DFT results

Crystal & Space group & Method & Magnetic moment [Bohr magnetons per atom] \\
\hline
Hf$_4$C$_3$N & Pm$\bar{3}$m & r²SCAN & 0.00 \\